We ran r2SCAN on IrPt₅Zn₆ (P2/m) and found that its L* value is 80, its CIELAB a* (+ red, − green) is 0.00, its color parameter b* is 5 and its chroma C* is 5.
When Ba3Ag2Zn9 (Immm) is calculated with r2SCAN, the L* value is 79, the CIELAB a* (+ red, − green) is 1, the color parameter b* is 0.00 and the chroma C* is 1.